Calculated properties

- gas-phase dissociation Co(CO)(NO)(py)⁻ → Co(NO)(py)⁻ (rearranged) + CO, py: pyridine: ωB97M-V//ωB97X-D3(BJ) (remark: not checked against measurements; spin-contaminated) 0 K dissociation energy 1.35 eV
- the gas-phase dissociation AlMe2(NC4H8)⁻ → AlMe(NC4H8)⁻ + CH3, ligand: pyrrolidino: ωB97M-V//ωB97X-D3(BJ) (remark: not checked against measurements; the ion is at best metastable) 0 K dissociation energy 2.30 eV
- gas-phase dissociation WCl4(OiPr)2⁺ → WCl4(OiPr)⁺ + OiPr: ωB97M-V//ωB97X-D3(BJ) (remark: not checked against measurements; the ion is at best metastable) 0 K dissociation energy 1.68 eV
- the gas-phase dissociation Sn(allyl)Cl3⁺ → Sn(allyl)Cl2 + Cl⁺: ωB97M-V//ωB97X-D3(BJ) (remark: not checked against measurements) 0 K dissociation energy 7.60 eV